| Compound | Space group | Theory | Result |
|---|---|---|---|
| orthorhombic Ru₃Co₄Ni | #38 | rSCAN | electronic density of states near the Fermi level (within about 0.2 eV) 0.860 states/eV per atom; spin polarisation near the Fermi level 3.68 %; largest local spin magnetic moment μ_spin 1.819 Bohr magnetons |
| orthorhombic SnCdZnO₃ | #44 | PBE | electronic density of states near the Fermi level (within about 0.2 eV) 0.127 states/eV per atom |